Calculated properties

[one-shot HSE06 on r2SCAN+rVV10 orbitals and geometries] polar o-phase (Pca21) ZrO2 (001) film with 6 layers of metal ions and vacuum on both sides, ε_biaxial = -1.5%, 1 OH⁻(ads) on P+ and 1 H⁺(ads) on P− per cell of area 26 Å², polar axis ∥ [001] (remark: not checked against measurements; rough, as the bare film leaves this phase): reaction energy ΔE per +/− charge pair deposited on the surfaces of the adsorbate-free slab, with H2O as reactant (negative if downhill) = -0.115 eV
[r2SCAN] amorphous In-Ga-Zn-O (In:Ga:Zn = 2:3:1), O atom (neighbours Ga at 1.84 Å (which has 4 O), Ga at 1.87 Å (4 O), In at 2.17 Å (5 O); 2.86 Å from the defect) at an O vacancy (charge +2; the missing O was bonded to 2 Ga and 1 Zn; nearest metals Zn at 2.2 Å, In at 2.5 Å, Ga at 2.7 Å, Ga at 3.0 Å and Zn at 3.2 Å) (remark: not checked against measurements; a learned potential made the glass; without the cell's charged background, about 0.2 eV higher per unit of positive charge; with the core hole its sign may differ): O 1s XPS binding energy shift (initial-state approximation) referenced to the mean of all O sites in the defect-free film = 1.26 eV, initial-state ΔBE(O 1s) vs. the same atom without the defect = 0.47 eV
[RPBE + defect scattering theory] CoSi2 [Fm-3m], added Ag atom, having taken the site of one Co, which it pushed off (remark: not checked against measurements; less reliable, as a host atom has left its site): residual resistivity per atomic percent in the dilute limit = 16.3 μΩ cm per at.%
[r2SCAN+rVV10//rev-vdW-DF2] decomposition of surface-bound CH into carbon and H adatoms on Rh(100) (remark: not checked against measurements): ΔE of reaction with adsorbates at infinite separation = -0.31 eV
[r2SCAN] amorphous In-Ga-Zn-O (In:Ga:Zn = 3:1:1), O atom (bonded to 3 In and 1 Zn; 3.36 Å from the defect) at interstitial H (charge -1; as a hydroxyl; nearest metals Zn at 2.6 Å, In at 2.9 Å, In at 2.9 Å, Ga at 3.0 Å and In at 3.1 Å) (remark: not checked against measurements; a learned potential made the glass; it may ionize in a larger cell; metals trap two of the electrons, and in HSE06 such forms are almost never as stable as charge +1; without the cell's charged background, about 0.2 eV higher per unit of positive charge; with the core hole its sign may differ): O 1s XPS binding energy shift (initial-state approximation) referenced to the mean of all O sites in the defect-free film = 0.00 eV, initial-state ΔBE(O 1s) vs. the same atom without the defect = -0.46 eV
[HSE06] HfZrO4 [Pc], Sc on Hf's site next to W on Hf's site, an ordered alloy, in its lowest form at each charge (remark: the supercell may bias an open shell's anisotropy; not checked against measurements): strain derivative of the formation energy in charge state 0 under tensile biaxial strain in the (001) plane = 78 meV/%, ∂E_form/∂ε for [100] uniaxial loading with free lateral relaxation, tensile strain positive, charge 0 = 23 meV/%
[HSE06 ΔSCF on r2SCAN+rVV10 geometries] OH/H-terminated Ge(100)-(2×1) (one of each per dimer, all OH on the same side of the dimer row), F atom (in F2N; bonded to N; one of 2 alike) of reacted NF3 (split into F2N (on Ge) and F (on Ge)), 0.78 nm⁻² coverage (remark: other products may be lower; less sure, as electrons probably drifted into a level that the hole pulls down): F 1s BE (vs. E_vac of the adsorbate-free surface, one-point calibration to experiment) = 690.82 eV
[transition-state theory on HSE06-D3(BJ)//r2SCAN+rVV10] AlN(10-10) terminated by Al–NH2 and N–H groups (one per surface Al and N, respectively), reaction N-H* + Si2Cl6 → N-Si(SiCl3)Cl2* + HCl (first ligand exchange; SiCl3 = trichlorosilyl), cell area 0.93 nm² (remark: r2SCAN+rVV10 missed its lab check on barriers; the products lie above the transition state; the saddle may be that of another motion): log10 of the rate constant (s⁻¹) for reaction from the adsorbed state at 100 °C = 8.0, log10 of the rate constant (s⁻¹) for reaction from the adsorbed state at 200 °C = 9.0, log10 of the rate constant (s⁻¹) for reaction from the adsorbed state at 300 °C = 9.7, log10 of the rate constant (s⁻¹) for reaction from the adsorbed state at 400 °C = 10.2
[r2SCAN] amorphous In-Ga-Zn oxide (In:Ga:Zn = 1:4:1), Ga atom (bonded to 4 O; 3.91 Å from the defect) at interstitial H (charge +1; as a hydroxyl; nearest metals Ga at 2.5 Å, Ga at 2.6 Å, Ga at 2.6 Å, Ga at 3.1 Å and Ga at 3.2 Å) (remark: not checked against measurements; a learned potential made the glass; without the cell's charged background, about 0.2 eV higher per unit of positive charge; with the core hole its sign may differ): Ga 1s XPS binding energy shift (initial-state approximation) referenced to the mean of all Ga sites in the defect-free film = 0.61 eV, initial-state ΔBE(Ga 1s) vs. the same atom without the defect = 0.07 eV
[optB88-vdW on rev-vdW-DF2 geometries] bare rutile TiO2(110), ordered monolayer of the thiol C11H22S (R-SH → RS* + H*, R = undec-10-enyl, H* on a surface anion), 2.61 molecules per nm², 1 per cell (remark: this kind of calculation missed its lab check; sensitive to the slab's thickness; such changes were mostly too negative; protons moved, so the layer isn't quite the equation's product): coating-induced vacuum level shift without band bending = -1.21 eV
[r2SCAN] in-plane F diffusion along the coincidence interface between Ir(111) and Si-terminated 3C-SiC(111), 4:3 lattice match, 30° rotation, strains of 1.9% and 1.9% in SiC (remark: this method missed its lab check; an idealized interface): E_segr vs the solute in its ground-state site in bulk Ir (<0 = bound) = -2.62 eV
[LAK ΔSCF on r2SCAN geometries] amorphous Ga-Zn oxide (Ga:Zn = 5:1), Ga atom (with a share of the trapped electrons; neighbours O at 1.86, 1.89 and 1.91 Å; nearest metal Ga at 2.40 Å; 1.43 Å from the defect) at an O vacancy with one H 2.2 Å away (charge -1; as H on metal; the missing O was bonded to 2 Ga and 1 Zn; the metals nearest to the vacant site are Ga at 1.4 Å, Ga at 1.6 Å, Zn at 2.4 Å, Ga at 2.7 Å and Zn at 3.1 Å) (remark: not checked against measurements; a learned potential made the glass; metals trap two of the electrons; without the cell's charged background, about 0.2 eV higher per unit of positive charge): Ga 2p core-level binding energy shift relative to the Ga average in the defect-free film = -0.59 eV
[rev-vdW-DF2] hydroxylated α-cristobalite SiO2(101) (single silanols, 4.9 OH/nm²), band of the antisymmetric N-C stretch of CH3 bonded to N (mixed with the rock of CH3 bonded to N; the lower in wavenumber of 2 such; one mode per cell) at the reacting site after the step O-SiMe3* + ZrCp(NMe2)3 → O-Zr(C5H5)(NMe2)2* + SiMe3(NMe2) (earlier: SiMe3(NMe2) binds at O-H and loses NMe2 as HNMe2), 1.6 nm² surface cell (remark: such values missed their lab check in r2SCAN+rVV10; the product may have lower forms): harmonic normal-mode frequency = 1110 cm-1
[r2SCAN] C dangling bond (backed by three Si, a C adatom over a second-layer C) with added SH near the interface of SiO2 on the polar faces of 4H-SiC, 0.4 Å into a-SiO2 from interface 1, SiO2/4H-SiC(0001) (Si face) (remark: one site in one model; the site was built around H, so may be tight; a lower structure may be missing; the passivant also bonds to other atoms; the defect moves or rebonds away from this site; not checked against measurements): Eb (positive if bound) relative to an isolated SH radical at fixed charge +1 = 2.09 eV, binding energy (positive if bound) relative to a free SH radical (Fermi level at the VBM of 4H-SiC) = 2.39 eV, binding energy (positive if bound) relative to a free SH radical (Fermi level at mid-gap of 4H-SiC) = 2.09 eV
[transition-state theory on r2SCAN+rVV10 with RPBE's prefactor] single Ir adatom at an A step (with a square microfacet) of fcc Co(111) (remark: this method missed its lab check on barriers): rate constant k(25 °C) per path for hops along the step's lower edge = 33000 s⁻¹, rate constant k(100 °C) per path for hops along the step's lower edge = 1.3e+06 s⁻¹, rate constant k(250 °C) per path for hops along the step's lower edge = 8e+07 s⁻¹, rate constant k(400 °C) per path for hops along the step's lower edge = 8e+08 s⁻¹
[r2SCAN on HSE06 geometries] monoclinic hafnium(IV) oxide [P2_1/c], Ta_Hf–C_O pair, charge +2, spin 1/2, on the O site with 3 Hf at a mean 2.08 Å, about C1 symmetry, nucleus: O with 1 C at 1.44 Å, 1 Ta at 2.19 Å and 2 Hf at 2.22 to 2.23 Å, 1.44 Å from the atom with the most spin: ¹⁷O CQ = -6.93 MHz, net spin within the atom's Voronoi cell = 0.074 electrons
[HSE06 ΔSCF on r2SCAN+rVV10 geometries] bare β-Si3N4(0001), surface Si atom (bonded to 3 N, and to O of the adsorbate; 0.2 Å below the adsorbate-free surface's top heavy atom) beside reacted HCOOH (split into OH (on Si) and CHO (on N and Si)), coverage 0.67 per nm² (remark: its lab check passed, but had no case like this; the surface is metastable, as it has a lower form; other products may be lower): Si 2p3/2 BE (vs. E_vac of the adsorbate-free surface, one-point calibration to experiment) = 107.98 eV, silicon 2p3/2 core-electron binding energy shift (ΔCEBE) from the same level in the substrate = 1.17 eV
[optB88-vdW//rev-vdW-DF2] the reaction Al(CH2CHCH2)Cl2* → AlCl2* + CH2CHCH2* on Al-terminated NiAl(100) (remark: the same calculation in rev-vdW-DF2 missed its lab check): ETS − EIS, with the adsorbed reactant as initial state = 0.14 eV, transition-state energy relative to the gas-phase reactant = -3.19 eV
[transition-state theory with Eckart tunneling on ωB97M-V//ωB97X-D3(BJ)] gas-phase conversion of MoOCl3F to MoOCl2F2 via protonolysis by HF with release of HCl (remark: this method missed its lab check on rates): log10 per-collision reaction probability (HPL, 100 °C) = -7.7, log10 per-collision reaction probability (HPL, 200 °C) = -7.0, log10 per-collision reaction probability (HPL, 300 °C) = -6.5, log10 per-collision reaction probability (HPL, 400 °C) = -6.2
[ωB97M-V/SMD//B3LYP-D4] hydrolysis of Si(OH)3–N(CH3)2 (a cluster mimicking SiCN) at the Si–N bond promoted by H3PO4(aq), 1 M etchant, 3 more waters treated explicitly, associative channel (remark: this method missed its lab check; the change with temperature is unreliable; ωB97M-V's Si-N barriers are far below those from measured etch rates): largest free energy barrier at 80 °C measured from the reactants or any preceding minimum = 17.7 kJ mol⁻¹, log10(k_Eyring/s⁻¹) per bond at 80 °C with 1 mol/L etchant = 10.3, largest free energy barrier at 160 °C measured from the reactants or any preceding minimum = 23.9 kJ mol⁻¹, log10(k_Eyring/s⁻¹) per bond at 160 °C with 1 mol/L etchant = 10.1
[optB88-vdW//rev-vdW-DF2] atomic C adsorbed on Al-terminated γ-TiAl(110) precovered with 13.9 N per nm², 1.37 nm² cell (remark: the same calculation in rev-vdW-DF2 missed its lab check on clean surfaces; the surface itself rearranges; the layer rearranges into a higher form than its reference, and a lower one may exist; the layer has a lower arrangement that the search missed; may include a further rebuilding of the surface): formation energy (reference species: CH4(g), H2(g)) = 0.46 eV, change in E_ads with respect to the pristine surface (positive = less strongly bound) = -0.72 eV
[r2SCAN on r2SCAN+rVV10 geometries] β-phase Ga2O3 (010) facet with a hydroxyl layer of 5.8 terminally bound and 5.8 bridge-bonded OH per nm², surface O atom (bonded to 2 H and Ga; donating 2 H bonds to O; 0.5 Å below the adsorbate-free surface's top heavy atom) beside the adsorbed product of the step O-GaMe2* → O-Ga(CH2)* + CH4 (earlier: GaMe3 binds at O-H and loses Me as CH4), 0.73 nm⁻² coverage (remark: the product may have lower forms): O Bader charge (ground state) = -1.35 e, Bader charge on O in the core-hole state, including the charge of the hole = -0.86 e
[RPBE on r2SCAN geometries] NbSi2 [P6222], dissolved Co, rich limits set by the pure elements or spontaneous vacancies, ignoring other compounds (remark: the same calculation in r2SCAN missed its lab check): activation energy for Si-vacancy-mediated diffusion at equilibrium under Nb-rich conditions, referenced to the most stable site = 2.02 eV, equilibrium activation energy Q for diffusion via Si vacancies in the Si-rich limit, measured from its lowest-energy site = 3.69 eV
[r2SCAN] polar Pca2₁ Hf0.5Zr0.5O2 with cation-site fractions of 3.12% Sr and 3.12% W, stress-free cell, one SQS of composition Hf15Zr15SrWO64, uniform +P to -P reversal, polar ↔ spacer layers (remark: not checked against measurements): ferroelectric switching barrier = 44.1 meV per formula unit, energy difference between the reversed and initial states at fixed dopant positions = 1.0 meV per formula unit, ½ΔP on switching, c-axis component = 49.8 μC cm⁻²
[transition-state theory with Eckart tunneling on PBE0-D3(BJ)//ωB97X-D3(BJ)] gas-phase protolysis Ru(CH2CHCH2)2(cod) + HI → Ru(CH2CHCH2)(cod)I + CH3CHCH2, cod: 1,5-cyclooctadiene (remark: the same calculation in ωB97M-V missed its lab check on rates): log10 k_HPL at 100 °C (k in cm³/molecule/s) = -17.3, log10 k_HPL at 200 °C (k in cm³/molecule/s) = -16.5, log10 k_HPL at 300 °C (k in cm³/molecule/s) = -16.0, log10 k_HPL at 400 °C (k in cm³/molecule/s) = -15.6
[HSE06] orthorhombic diantimony triselenide [Pnma], Hf_Sb defect, substitutional on Wyckoff site 4c, surrounded by 5 selenium atoms at a mean 2.84 Å, atoms taken from and returned to the pure elements (remark: a hybrid suits this metal reservoir poorly; not checked against measurements): formation energy for EF in the middle of the band gap = -3.05 eV, lowest-formation-energy charge state at midgap = 1 e, formation energy in the +1 charge state with the Fermi level at the valence band maximum = -3.77 eV, formation energy in the -1 charge state with the Fermi level at the valence band maximum = -1.28 eV
[r2SCAN] layered hexagonal phase of AlN with silicon on 6.25% of the cation sites and a compensating cation-vacancy concentration of 2.08% of those sites, constrained to stay flat, εxx = εyy = -2% referred to the wurtzite phase's (0001) plane, one SQS realization, Al44Si3N48 (remark: the same calculation in HSE06 missed its lab check): calculated band gap (counting any defect levels) = 3.97 eV
[r2SCAN] Ta2N [P-31m], Mg migration by the interstitial mechanism: net atomic charge of Mg from Bader analysis, lowest-energy state = 1.37 e, magnetic moment of the magnesium atom in the minimum-energy configuration = 0 μB, ΔV_rel (ground state) = 16.2 Å³, shortest Mg-N distance in the lowest-energy state = 2.22 Å, shortest Mg-Ta distance in the lowest-energy state = 2.38 Å
[r2SCAN+rVV10] ZnO (wurtzite), Na content 16.7% and Y content 16.7% of cation sites, zero pressure, one Zn32Na8Y8O48 SQS, single-domain state (remark: this method missed its lab check; uncertain, as one strain is very soft): piezoelectric coefficient d31 = -11.3 pm/V, piezoelectric coefficient d15 = -15.1 pm/V
[r2SCAN ΔSCF on r2SCAN+rVV10 geometries] amorphous InGaZnO4 with 6.9 OH groups/nm², surface O atom (bonded to Ga and In, and to In of the adsorbate; 2.0 Å below the adsorbate-free surface's top heavy atom; one of 2 alike) beside the adsorbed product of the step O-InCl2* + H2O → O-InCl(OH)* + HCl (earlier: InCl3 monomer binds at O-H and loses Cl as HCl), 0.86 nm⁻² coverage (remark: its lab check passed, but had no case like this; one small patch, and a learned potential made the glass; the surface is metastable, as it has a lower form; the product may have lower forms): O 1s BE (vs. E_vac of the adsorbate-free surface, one-point calibration to experiment) = 535.01 eV, oxygen 1s core-electron binding energy shift (ΔCEBE) from the same level in the substrate = 0.47 eV, O 1s initial-state shift vs. the substrate line = 0.29 eV, O 1s final-state shift vs. the substrate line = 0.18 eV
[r2SCAN+rVV10 with HSE06 band edges] 2H-molybdenum(IV) selenide, Bi_Mo defect, dopant-favourable growth limit, (Δμ_Bi, Δμ_Mo) = (-1.09, -2.27) eV with respect to the elements (remark: not converged with the cell's size; not checked against measurements): formation energy in the -1 charge state with the Fermi level at the valence band maximum = 4.46 eV, formation energy for EF in the middle of the band gap = 3.77 eV
[optB86b-vdW on r2SCAN geometries] NiSi (nickel monosilicide) [Pnma], Rh diffusing by the vacancy mechanism, Ni-site species + V_Ni pair, cell setting with b < a < c (remark: not checked against measurements; activation energies built on it missed their lab check): migration energy along [010] = 2.47 eV, upper limit on the migration energy for diffusion in all three dimensions = 2.69 eV, E_saddle,max (solute hops) − E_min (solute–vacancy pair) = 2.41 eV